Crystal; Space group; Theory; Remark; Result
Mg2CdBr6; C2/m, #12; rev-vdW-DF2; doubtful; hole mass (harmonic mean over directions) 1.609 m_e
ReNiSn; P-42m, #111; DFT-r2SCAN; -; formation energy 0.51 eV/atom